Calculated properties

Crystal & Space group & Functional & Result \\
\hline
SnPdSr & P2$_1$/c & r2SCAN & states at the Fermi level 0.25 per eV per atom \\
La3Pd2Cu & P4/mmm & r2SCAN & states at the Fermi level per eV per atom of its element (La 5d) 0.90; states at the Fermi level per eV per atom of its element (La 4f) 0.11; states at the Fermi level per eV per atom of its element (Pd 4d) 0.17; states at the Fermi level per eV per atom of its element (Cu 3d) 0.12 \\
PdSiTe$_3$ & C2/m & r2SCAN+rVV10 & energy above hull 75 meV/atom; cohesive energy 3.53 eV/atom; density 5.77 g/cm³; formation energy with spin-orbit coupling -0.169 eV/atom \\
LiMnCl3 & R-3 & HSE06 & computed least direct gap 5.29 eV \\
Rb2PbCeO4 & P2/m & r2SCAN & electron density of states mass 9.9 m_e; effective density of conduction states at 300 K 7.8e+20 per cm³; distance to the next conduction band 0.14 eV; hole mass 1.2 m_e; hole density of states mass 1.5 m_e; effective density of valence states at 300 K 4.5e+19 per cm³ \\
C18H15F3O2S2 & P-1 & r2SCAN+rVV10 & nearest neighbours (H–O) 1.01 Å; nearest neighbours (C–H) 1.08 Å; nearest neighbours (C–O) 1.25 Å; nearest neighbours (C–F) 1.35 Å; nearest neighbours (C–C) 1.38 Å; nearest neighbours (C–S) 1.75 Å \\
PbRaTeO$_6$ & P312 & r2SCAN shifted to the HSE06 gap & onset of direct absorption at 1 per μm 3.87 eV; computed onset above band gap 0.68 eV; onset of direct absorption at 10 per μm 4.28 eV; direct absorption at 589 nm 0.00 per μm; efficiency of an ideal solar cell 0.5 μm thick by direct absorption 0.5 % \\
Ga$_2$Pt$_2$MgLa & P$\bar{3}$m1 & r2SCAN & absorption of a small sphere in water (400 to 700 nm) 22 μm²/μm³; absorption of a small sphere in water (700 to 1350 nm) 5.5 μm²/μm³ \\